Calculated properties

When the reaction Ti(NMe2)4 → C8H23N4Ti* + H* (by C-H scission; Ti(NMe2)4 = tetrakis(dimethylamido)titanium) at a full inhibitor layer of acetylacetone (enol) (bound by Hacac → C5H7O2* + ½ H2; 2.5 per nm²) on clean (0001) surface of ruthenium (supercell area of 1.57 nm²) is calculated with r2SCAN+rVV10 (remark: the inhibitors move aside, over an unknown barrier), the q_Bader of the reacting Ru atom at the transition state is 0.03 e, the q_Bader of the reacting C atom at the transition state is 0.52 e and the q_Bader of the reacting H atom at the transition state is -0.19 e.